{"formula": "Ni at the Σ7 (111) twist grain boundary in fcc Cu", "case": "one solute atom per 1.16 nm²", "xc": "DFT (PBEsol)", "remark": "the same calculation in r2SCAN missed its lab check", "segregation energy from a substitutional site in bulk Cu (negative if bound) (most stable site) [eV]": 0.02}